Relaxed structures from a DFT study of the MnP-type NiSi(010) / 4 atomic planes of rock-salt TiN(001) / MnP-type NiSi(010) junction

They can include metastable forms and reference structures, such as a clean host or a free molecule. Learned potentials proposed many of the starting structures, and made any amorphous part.

One of the parted halves (N64Ni71Si71Ti64), relaxed in r2SCAN with the first 60 atoms held:
270
Lattice="11.751 0 0 0.5616 12.142 0 0 0 45" pbc="T T F"
Si 10.04 0.251 6.5
Ni 6.264 0.564 6.5
Si 1.44 0.651 6.5
Ni 3.647 1.17 6.5
Si 5.452 2.68 6.5
Ni 1.676 2.992 6.5
Si 8.603 3.08 6.5
Ni 10.81 3.599 6.5
Si 0.864 5.108 6.5
Ni 8.838 5.42 6.5
Si 4.015 5.508 6.5
Ni 6.222 6.027 6.5
Si 8.027 7.536 6.5
Ni 4.25 7.849 6.5
Si 11.178 7.937 6.5
Ni 1.634 8.456 6.5
Si 3.439 9.965 6.5
Ni 11.413 10.277 6.5
Si 6.59 10.365 6.5
Ni 8.797 10.884 6.5
Si 7.971 0.305 8.167
Ni 9.777 1.814 8.167
Si 0.233 2.333 8.167
Ni 7.16 2.421 8.167
Si 3.383 2.733 8.167
Ni 5.188 4.243 8.167
Ni 2.572 4.849 8.167
Si 7.396 4.762 8.167
Si 10.546 5.162 8.167
Ni 0.6 6.671 8.167
Si 2.807 7.19 8.167
Ni 9.735 7.278 8.167
Si 5.958 7.59 8.167
Ni 7.763 9.1 8.167
Si 9.97 9.618 8.167
Ni 5.147 9.706 8.167
Si 1.37 10.019 8.167
Ni 3.175 11.528 8.167
Si 5.382 12.047 8.167
Ni 12.31 12.135 8.167
Si 10.04 0.251 9.835
Ni 6.264 0.564 9.835
Si 1.44 0.651 9.835
Ni 3.647 1.17 9.835
Si 5.452 2.68 9.835
Ni 1.676 2.992 9.835
Si 8.603 3.08 9.835
Ni 10.81 3.599 9.835
Si 0.864 5.108 9.835
Ni 8.838 5.42 9.835
Si 4.015 5.508 9.835
Ni 6.222 6.027 9.835
Si 8.027 7.536 9.835
Ni 4.25 7.849 9.835
Si 11.178 7.937 9.835
Ni 1.634 8.456 9.835
Si 3.439 9.965 9.835
Ni 11.413 10.277 9.835
Si 6.59 10.365 9.835
Ni 8.797 10.884 9.835
Ni 11.735 0.019 11.54
Si 7.976 0.333 11.477
Ni 9.756 1.822 11.548
Si 0.202 2.347 11.492
Ni 7.156 2.427 11.513
Si 3.402 2.728 11.513
Ni 5.2 4.229 11.485
Si 7.434 4.714 11.505
Ni 2.569 4.843 11.496
Si 10.53 5.155 11.488
Ni 0.585 6.684 11.479
Si 2.8 7.177 11.489
Ni 9.732 7.266 11.468
Si 5.95 7.575 11.496
Ni 7.759 9.087 11.516
Si 9.974 9.628 11.493
Ni 5.151 9.711 11.492
Si 1.352 10.045 11.494
Ni 3.184 11.54 11.493
Si 5.389 12.089 11.517
Si 1.485 0.705 13.134
Ni 1.646 3.006 13.126
Si 0.797 5.103 13.108
Si 4.058 5.477 13.139
Ni 6.255 5.934 13.115
Si 8.049 7.398 13.077
Ni 4.24 7.83 13.144
Si 11.13 7.961 13.135
Ni 1.597 8.456 13.125
Si 3.43 9.953 13.141
Si 6.608 10.425 13.103
Ni 8.815 10.936 13.129
Ni 6.302 0.623 13.192
Ni 3.688 1.206 13.214
Si 5.525 2.753 13.248
Ni 10.803 3.614 13.163
Ni 8.85 5.309 13.23
Ni 11.378 10.324 13.169
Si 10.008 0.379 13.312
Si 8.609 2.987 13.275
Ni 7.759 9.025 14.59
Ni 0.013 0.053 14.703
Ni 2.523 4.842 14.686
Si 2.694 7.127 14.701
Si 5.912 7.49 14.738
Si 9.898 9.6 14.747
Ni 5.19 9.694 14.726
Si 1.356 10.064 14.745
Si 8.005 0.379 14.829
Si 3.4 2.83 14.778
Ni 0.49 6.653 14.761
Ni 9.734 7.2 14.797
Ni 3.181 11.507 14.8
Si 5.406 11.958 14.781
Si 0.131 2.439 14.913
Ni 5.233 4.27 14.981
Si 7.388 4.854 15.03
Si 10.562 5.046 14.992
Ni 7.256 2.555 15.07
Ni 9.802 1.547 15.641
Si 7.19 10.558 16.14
Ni 3.725 1.174 16.187
Si 7.884 7.432 16.194
Ni 4.168 7.847 16.18
Ni 1.622 8.43 16.239
Ni 11.389 10.217 16.239
Ni 6.271 0.634 16.268
Si 1.517 0.763 16.271
Si 0.958 5.139 16.363
Si 3.869 5.565 16.375
Ni 1.824 3 16.478
Si 11.168 7.961 16.48
Si 3.271 9.991 16.52
Ni 8.917 5.473 16.575
Si 5.374 2.674 16.68
Ni 6.063 6.217 16.693
Si 8.702 3.214 16.816
Ni 11.037 3.564 16.797
Ni 9.027 9.222 16.921
Si 11.003 0.093 17.014
Ni 9.058 11.86 16.983
Si 5.475 9.317 17.159
N 5.44 3.057 18.52
N 8.34 3.003 18.643
Ti 1.408 10.519 18.706
Ti 6.769 1.406 18.816
Ti 1.011 1.541 18.758
Ti 3.848 1.48 18.814
Ti 9.797 1.565 18.781
N 11.291 3.05 18.835
N 2.486 3.062 18.836
Ti 3.966 4.544 18.806
Ti 1.074 4.564 18.833
Ti 7.045 4.653 18.815
N 5.621 6.078 18.799
N 8.568 6.081 18.836
Ti 4.059 7.478 18.777
Ti 7.193 7.599 18.829
Ti 10.072 7.56 18.843
Ti 7.278 10.682 18.779
N 2.348 0.017 18.934
Ti 9.989 4.655 18.941
Ti 1.156 7.538 18.859
N 5.695 9.097 18.919
N 8.688 9.124 18.887
Ti 10.242 10.546 18.867
N 5.818 12.123 18.921
N 8.815 12.137 18.879
N 11.755 12.134 18.885
N 2.603 6.077 18.956
N 11.436 6.059 19.005
N 2.755 9.043 19.011
N 11.622 9.106 19.032
Ti 4.272 10.724 18.955
N 0.957 1.528 20.924
N 3.894 1.527 20.908
N 6.831 1.517 20.867
N 9.779 1.522 20.906
Ti 5.438 3.046 20.949
Ti 8.367 3.013 20.923
N 4.042 4.55 20.904
N 6.982 4.555 20.859
N 4.178 7.578 20.93
N 7.124 7.595 20.924
N 1.386 10.622 20.95
N 7.259 10.627 20.922
Ti 2.33 0.009 21.01
Ti 5.306 0.004 21.006
Ti 8.255 0.006 20.97
Ti 11.185 0.01 20.95
Ti 2.49 3.048 21.009
Ti 11.317 3.021 20.996
N 1.098 4.553 20.974
N 9.915 4.55 20.954
Ti 2.644 6.063 21.016
Ti 5.58 6.079 20.959
Ti 8.518 6.086 21.008
N 1.236 7.579 20.983
N 10.059 7.594 20.983
Ti 2.76 9.078 21.012
Ti 5.706 9.09 20.97
Ti 8.656 9.113 21.012
Ti 11.611 9.118 21.047
N 4.307 10.624 20.993
N 10.203 10.626 20.952
Ti 11.461 6.074 21.06
Ti 3.895 1.519 23.044
Ti 6.837 1.52 23.003
N 8.375 3.035 23.043
Ti 4.039 4.561 23.031
Ti 6.978 4.557 23.009
N 5.297 0.001 23.106
N 8.236 0.001 23.079
N 11.176 0.001 23.09
Ti 0.958 1.513 23.077
Ti 9.78 1.516 23.062
N 2.5 3.036 23.101
N 5.438 3.038 23.053
N 11.313 3.033 23.094
Ti 9.912 4.548 23.055
Ti 1.1 4.554 23.098
N 2.641 6.072 23.136
N 5.58 6.074 23.072
N 8.518 6.074 23.103
Ti 1.239 7.593 23.125
Ti 4.185 7.593 23.093
Ti 7.124 7.591 23.053
Ti 10.067 7.603 23.118
N 2.781 9.107 23.141
N 5.719 9.106 23.104
N 8.659 9.112 23.104
Ti 1.38 10.623 23.124
Ti 4.313 10.618 23.074
Ti 7.258 10.621 23.078
Ti 10.206 10.629 23.086
N 2.917 12.14 23.124
N 11.456 6.074 23.154
N 11.598 9.111 23.15
Ti 5.441 3.037 25.036
Ti 8.372 3.036 25.042
Ti 2.355 0.003 25.102
Ti 5.302 0.003 25.074
Ti 8.24 0.007 25.066
Ti 11.171 0.005 25.094
Ti 2.502 3.036 25.077
Ti 11.305 3.026 25.081
Ti 2.647 6.07 25.11
Ti 5.581 6.073 25.059
Ti 8.513 6.068 25.078
Ti 11.455 6.069 25.124
Ti 2.791 9.108 25.124
Ti 5.727 9.109 25.091
Ti 8.651 9.109 25.09
Ti 11.594 9.114 25.131
N 3.908 1.526 25.238
N 6.837 1.528 25.207
N 9.767 1.522 25.241
N 6.975 4.546 25.203
N 9.903 4.545 25.245
N 4.051 4.55 25.232
N 7.115 7.586 25.245
N 0.961 1.519 25.259
N 1.106 4.549 25.278
N 1.246 7.587 25.297
N 4.186 7.584 25.27
N 10.048 7.585 25.287
N 1.387 10.633 25.291
N 4.326 10.628 25.26
N 7.258 10.633 25.258
N 10.193 10.635 25.267
